PbSi3C4 (space group Amm2), Imm2 order
functional: r2SCAN meta-GGA
remark: doubtful: it includes the strain energy of another functional's geometry
formation energy: 0.26 eV per atom

Pb2Sc2Se5 (space group P-3m1)
functional: DFT-LDA
formation energy: -1.12 eV per atom